Calculated properties

| Formula | Symmetry | Functional | Remark | Energy relative to the P6222 structure [meV/atom] |
|---|---|---|---|---|
| fluorite-type SiO2 | Fm-3m | WC | doubtful: it includes the strain energy of another functional's geometry | 859.5 |
| alpha-quartz GeO2 | P3221 | AM05 | doubtful: it includes the strain energy of another functional's geometry | -59.89 |
| O2Sn | P3221 | DFT (r2SCAN) | doubtful: it includes the strain energy of another functional's geometry | -85.31 |